Simulation summary

Pr4Sc3Ni3 (P63mc), interstitial N
functional: r2SCAN
remark: 4f moments left out
net spin moment change of the simulation cell after inserting one nitrogen atom: 0.00 Bohr magnetons